{"formula": "baddeleyite-type HfO2", "case": "arsenic-for-hafnium substitution (As(Hf)), net spin 0 μB at charge +1 and 1 μB at charge 0", "xc": "DFT (r2SCAN)", "remark": "one charge is never the lowest (negative U); such barriers missed their lab check, and real ones can be far lower", "Marcus capture barrier (electron capture at charge +1) [eV]": 0.09}
{"formula": "step Al(CH3)2(ad) + [Co(tmeda)Cl2](ad) → Al(CH3)2Cl(ad) + [Co(tmeda)Cl](ad) at the Al/Co-terminated (110) face of CoAl", "case": "tmeda: tetramethylethylenediamine", "xc": "harmonic transition-state theory on RPBE//rev-vdW-DF2", "remark": "only an estimate, as no saddle converged", "log10 of the backward rate constant in s⁻¹ (300 °C, per site at unit coverages)": 1.4}
{"formula": "W2C", "sg": "P-31m", "case": "aluminum-for-tungsten substitution (Al(W))", "xc": "optB86b-vdW on r2SCAN geometries", "remark": "not checked against measurements", "solution energy (against bulk Al and bulk W) [eV]": 0.22}
{"formula": "gas-phase dissociative electron attachment e⁻ + Hf(SiMe3)Cl3 → HfCl3⁻ + SiMe3", "xc": "PBE0-D3(BJ)//ωB97X-D3(BJ)", "remark": "not checked against measurements", "thermochemical threshold energy at 0 K [eV]": 1.46}
{"formula": "dissociative electron capture by gaseous GeF3Cl to give GeF3⁻ and atomic chlorine", "xc": "CCSD(T)//ωB97X-D3(BJ)", "remark": "not checked against measurements", "thermochemical threshold energy at 0 K [eV]": 0.31}
{"formula": "α-In2Se3 homobilayer in the AbBcA BaCcB configuration with both tetrahedrally coordinated sides at the outer surfaces", "case": "at -1% biaxial strain, sites lettered from the bottom, anions in capitals", "xc": "optB86b-vdW", "remark": "not checked against measurements; a layer's own planes slip at some shifts, so it may keep its form only by symmetry", "electrostatic potential step (vacuum above minus below) [mV]": 29.4, "interlayer shear mode of rigid layers [cm-1]": 12.7, "interlayer breathing mode of rigid layers [cm-1]": 21.9, "mean electrostatic potential at the upper layer's atoms minus the lower's [mV]": 29.7}
{"formula": "AuAl2", "sg": "Fm-3m", "case": "interstitial oxygen (O(i)), most stable site, O next to 2 Al, O taken from O2 gas", "xc": "r2SCAN+rVV10 on rescaled r2SCAN geometries", "remark": "not checked against measurements", "solution energy (without zero-point energy) [eV]": -1.91, "solution energy (with zero-point energy from r2SCAN) [eV]": -1.88}
{"formula": "amorphous SiO2 surface bearing 4.1 OH groups per nm²", "case": "MoCl5 adsorbed on a full inhibitor layer of trimethoxy(phenyl)silane (bound by SiPh(OMe)3 + H* → SiC8H11O2* + CH4O; 2.1 per nm²), less one molecule per cell,, 1.45 nm² cell, gas at 10 Pa", "xc": "transition-state theory on rev-vdW-DF2//r2SCAN+rVV10", "remark": "not checked against measurements; one patch of a glass that a learned potential made; the reference layer relaxed to a lower form; the slab has a lower form; with estimated vibrations", "log10 of the equilibrium fractional coverage by the intact molecule, ignoring reactions (400 °C)": -6.2}
{"formula": "amorphous ternary oxide containing gallium and zinc in a mole ratio of 2 to 1", "case": "Zn atom (bonded to 4 O; 2.60 Å from the defect) at interstitial H (charge -1; as a hydroxyl; nearest metals Zn at 2.6 Å, Zn at 2.6 Å, Zn at 2.6 Å, Zn at 2.7 Å and Zn at 2.7 Å)", "xc": "DFT (r2SCAN)", "remark": "not checked against measurements; a learned potential made the glass; metals trap two of the electrons, and in HSE06 such forms are almost never as stable as charge +1; includes a lasting rearrangement of the glass; without the cell's charged background, about 0.2 eV higher per unit of positive charge; with the core hole its sign may differ", "initial-state Zn 1s binding-energy shift (relative to its element's mean in the defect-free film) [eV]": 0.16, "initial-state Zn 1s binding-energy shift (relative to the same atom without the defect) [eV]": 0.18}
{"formula": "Pd3In", "sg": "Pm-3m", "case": "r2SCAN structure", "xc": "hybrid DFT (HSE06)", "mean Fermi velocity [×10⁵ m/s]": 7.92}
{"formula": "initially bare Cu(110), after adsorbing 8.4 O per nm²", "case": "reaction H2O(g) → O(surface) + H2(g), 0.72 nm² cell", "xc": "RPBE//r2SCAN+rVV10", "remark": "r2SCAN+rVV10 missed its lab check; a rebuilt layer, which a real surface needn't reach", "mean reaction energy (from zero up to this coverage) [eV]": 0.98}
{"formula": "gas-phase reaction cyclo[C(CH2CH3)(SiH3)CHCHCHCH] → cyclo[CH(CH2CH3)CHCHCHCH] + SiH2", "xc": "transition-state theory on ωB97M-V//PBE0-D3(BJ) with Lindemann falloff", "remark": "this method missed its lab check on main-group rates", "log10 of the rate constant in s⁻¹ (300 °C, in 100 Pa of N2)": -12.8}